Simulation summary

Within HSE12, monoclinic Cd4TeSe2S in Cm (remark: doubtful: it includes the strain energy of another functional's geometry) is found to have a mixing energy relative to Cd2SeS and Cd2TeSe in the Pmc21 structure of 14.68 meV atom⁻¹.